DFT results

CH3OH adsorbate on an ε-TaN(10-11) slab with N termination / optB88-vdW//rev-vdW-DF2 (remark: the same calculation in rev-vdW-DF2 missed its lab check) / chemisorption or physisorption energy (negative if bound) -1.54 eV / formation energy (gas-phase references: CH4, H2O, H2) -0.39 eV
adsorbed CH3NCH2 on Hf/N-terminated HfN(100) / detailed balance with unit sticking on rev-vdW-DF2 (remark: this method missed its lab check on binding energies; the program warned about an electronic state) / log10 of the desorption rate constant in s⁻¹ at 200 °C -3.6 / log10 of the desorption rate constant in s⁻¹ at 300 °C 0.0 / log10 of the desorption rate constant in s⁻¹ at 400 °C 2.5
beta-trisilicon tetranitride, C atom occupying a N lattice site, N(2c) site on the threefold axis, neutral, 1 unpaired electron, defect concentration 1 × 10²⁰ cm⁻³, directionally averaged / HSE06 (partly with r²SCAN force constants) + T-matrix and Boltzmann transport (remark: the same calculation in r2SCAN missed its lab check; leaves out scattering by the defect's spin or reorientation; this method makes the pure crystal's conductivity far too high) / LTC at 300 K with a 20 nm boundary MFP 23.7 W m-1 K-1 / LTC at 300 K with a 100 nm boundary MFP 59.3 W m-1 K-1 / LTC at 300 K with a 1000 nm boundary MFP 123 W m-1 K-1
the gas-phase dissociative electron attachment e⁻ + MoCl(NCMe) → Mo(NCMe)⁻ + Cl, NCMe: acetonitrile / r²SCAN-D4//ωB97X-D3(BJ) (remark: not checked against measurements; a ground state's spin is unsure) / reaction threshold energy from thermochemistry at 0 K 3.85 eV
amorphous SiO2 film surface with an areal OH density of 4.1/nm², reaction O-H* + HfCl4 → O-HfCl3* + HCl at a full inhibitor layer of acetic acid (bound by AcOH + OH* → C2H3O2* + H2O; 3.4 per nm²), less one molecule per cell,, in-plane cell area 1.45 nm², pressure of the gas 10 Pa / transition-state theory on rev-vdW-DF2//r²SCAN+rVV10 (remark: not checked against measurements; one patch of a glass that a learned potential made; the slab has a lower form; with estimated vibrations) / common logarithm of the net per-site reaction rate in s⁻¹ at 150 °C, competition from other reactions ignored 2.8 / common logarithm of the net per-site reaction rate in s⁻¹ at 250 °C, competition from other reactions ignored 2.1 / common logarithm of the net per-site reaction rate in s⁻¹ at 350 °C, competition from other reactions ignored 1.7
4H-carborundum, Se atom occupying a C lattice site, at a hexagonal (h) C lattice site, total spin moment 0 μB in the +2 charge state and 1 μB in the +1 charge state / DD-r²SCAN / transition level ε(2+/+) measured from the VBM 2.60 eV / transition level ε(2+/+) measured down from the CBM 0.91 eV
gaseous SnMe2(OMe), name: methoxodimethyltin / binary-encounter-Bethe (BEB) theory on Hartree-Fock orbitals with an ωB97M-V threshold (remark: not checked against measurements) / total ionization cross section at an incident electron energy of 50 eV 13.5 Å² / total ionization cross section at an incident electron energy of 70 eV 14.2 Å² / total ionization cross section at an incident electron energy of 100 eV 13.7 Å² / total ionization cross section at an incident electron energy of 200 eV 10.8 Å² / total ionization cross section at an incident electron energy of 500 eV 6.27 Å² / total ionization cross section at an incident electron energy of 1000 eV 3.79 Å²
calcium-doped ZrO2 in the polar Pca2_1 phase, Ca on 3.12% of cation sites with compensating V_O on 1.56% of O sites, ε_biax = -3%, (111) film, one Zr31CaO63 SQS, monodomain, axes: 1 long, 3 along P (P = 0 in fluorite) / r2SCAN (remark: not checked against measurements) / effective d33 of a film clamped by its substrate, along the film normal -7.33 pm/V
monoclinic hafnium dioxide, N interstitial, charge +2, spin 1/2, about C1 symmetry, nucleus: N with 2 O at 1.35 to 1.36 Å and 4 Hf at 2.40 to 2.93 Å, part of the defect and with the most spin / HSE06 / ¹⁴N principal hyperfine coupling constant (smallest in magnitude) 1.35 MHz / ¹⁴N A-tensor eigenvalue of intermediate magnitude 3.17 MHz / ¹⁴N HFC tensor principal value of greatest magnitude 131 MHz / core-polarization correction to the ¹⁴N Fermi-contact hyperfine coupling -42.3 MHz
enolic acetylacetone molecule adsorbed on a clean GaN(10-10) slab, coverage 1.01 per nm², reacted: split into C5H7O2 (on Ga) and H (on N), 1 O-H bond opened / RPBE-D3//r²SCAN+rVV10 (remark: not checked against measurements; other products may be lower) / reaction energy for chemisorption from the gas, with reaction at the surface (negative = exothermic) -3.03 eV
gas-phase reaction B(tBu)Cl2 → BHCl2 + Me2C=CH2 / PBE0-D3(BJ) (remark: not checked against measurements) / ΔrH(298 K) 125.7 kJ mol⁻¹ / ΔS_rxn at 298 K and 1 bar 167 J/(mol K)
gaseous FeCl(CO)3, name: tricarbonylchloroiron / ωB97M-V without VV10//ωB97X-D3(BJ) (remark: not checked against measurements; a ground state's spin is unsure) / static isotropic electronic polarizability α_iso 13.2 Å³
Si(111):F (1 F per top Si), etch step (*Si)2SiF2 + HCl(g) → (*Si)SiClF2 + *SiH (HCl breaking the Si-Si back bond; once the site has reacted with 1 F2), supercell cross-section 1.15 nm² / RPBE//r²SCAN+rVV10 (remark: r2SCAN+rVV10 missed its lab check on barriers; an adsorbed atom starts beneath the surface; other bonds change too) / backward activation energy E_a,b 2.01 eV
amorphous-phase InGaZnO4, O atom (bonded to 3 Ga; 3.35 Å from the defect) at interstitial H (charge -1; as H on metal; nearest metals In at 1.8 Å, Zn at 2.0 Å, Ga at 2.9 Å, Ga at 3.0 Å and Ga at 3.2 Å) / LAK on r²SCAN geometries (remark: such values missed their lab check; a learned potential made the glass; usually not the lowest form at this charge; includes a lasting rearrangement of the glass) / oxygen-17 quadrupolar coupling C_Q 3.70 MHz
inward diffusion of O at the Al-terminated Al3Ta(110) surface, 1.4 O atoms/nm², from its most stable site on the surface to that up to 2.15 Å deep / BEEF-vdW + harmonic transition-state theory on rescaled rev-vdW-DF2 geometries and vibrations (remark: not checked against measurements) / lg(k/s⁻¹) at 200 °C -16.2 / lg(k/s⁻¹) at 300 °C -11.1 / lg(k/s⁻¹) at 400 °C -7.5
vitreous HfSiO4, reaction Si-O + H2 → Si-H + H-O of one molecule with one Si-O bond, lowest among the bonds of this kind examined / r²SCAN on r²SCAN+rVV10 geometries (remark: the same calculation in r2SCAN+rVV10 missed its lab check on reaction energies; a learned potential made the glass; the search is unsure in glasses with a metal; the attacked bond doesn't fully break) / overall reaction energy from the free gas molecule and guest-free glass to the product (negative if downhill) 0.31 eV
lutetium–platinum neutral-atom pair in isolation, lowest potential curve found, separated-atom asymptote set to zero / scalar-relativistic MP2 (remark: not checked against measurements) / V(r = 0.9 Å) 463.0 eV / V(r = 1 Å) 274.1 eV
YPd2Al (P63/mmc), r2SCAN structure / r2SCAN / G/A (ballistic) across (0001) 0.513 ×10¹⁵ S/m² / G/A (ballistic) across (10-10) 0.692 ×10¹⁵ S/m² / G/A (ballistic) across (11-20) 0.670 ×10¹⁵ S/m² / G/A (ballistic) across (10-11) 0.681 ×10¹⁵ S/m²
self-trapped holes (peroxide, charge state +2) in amorphous In-Ga-O (In:Ga = 1:2), in the few-Å vicinity of a VBM O atom, initially threefold coordinated by Ga (1.84, 1.87, 1.89 Å) / HISS (remark: a learned potential made the glass; not checked against measurements, and a related check on crystals missed; a single hole may be bound too weakly; one site in one model) / effective U parameter (correlation energy) -1.29 eV
amorphous 5:1:6 indium-gallium-zinc oxide, In atom (neighbours O at 2.06, 2.10, 2.20 and 2.28 Å; H at 1.80 Å; nearest metal Zn at 2.97 Å; 1.8 Å from the defect) at an O vacancy holding one H (charge +1; as H on metal; the missing O was bonded to 2 In and 2 Zn; nearest metals Zn at 2.0 Å, In at 2.3 Å, Zn at 2.4 Å, In at 2.5 Å and Zn at 2.9 Å) / r²SCAN ΔSCF (remark: not checked against measurements; a learned potential made the glass; without the cell's charged background, about 0.2 eV higher per unit of positive charge) / core-electron binding energy shift ΔCEBE of In 3d from the In mean in the defect-free film 0.11 eV
gaseous TaCl2Br2, name: dibromodichlorotantalum / CCSD(T)//ωB97X-D3(BJ) (remark: not checked against measurements) / IP_vert 7.30 eV / first adiabatic ionization energy 7.00 eV / vertical first electron affinity 1.66 eV / EA_adiab 1.98 eV / vertical detachment energy of the anion 2.29 eV
180° polarization domain wall on the (010) plane of orthorhombic Hf0.917La0.042Ta0.042O2 (space group No. 29, Pca2_1), tetragonal distortion pattern preserved across the wall, polar layers aligned, single random configuration of 216 sites / r²SCAN on r²SCAN+rVV10 geometries (remark: not checked against measurements; a layer may have turned towards the monoclinic phase) / domain wall energy density 312 mJ/m²
Mo(C5H5)(CO)3H in the solid state, molecular crystal, space group P21/c, Z = 4 in the primitive cell / rev-vdW-DF2 (remark: this method missed its lab check on differences between like compounds) / vibrational zero-point energy of the vapour relative to the solid -2.9 kJ mol⁻¹
amorphous 2:1:1 indium-gallium-zinc oxide, O atom (bonded to 2 In and 2 Zn; 2.84 Å from the defect) at interstitial H (charge -1; as H on metal; nearest metals Zn at 1.7 Å, In at 1.9 Å, In at 2.6 Å, Zn at 2.7 Å and In at 3.0 Å) / r2SCAN (remark: such values missed their lab check; a learned potential made the glass; usually not the lowest form at this charge) / oxygen-17 quadrupolar coupling C_Q -2.54 MHz / electric-field-gradient (EFG) asymmetry η 0.51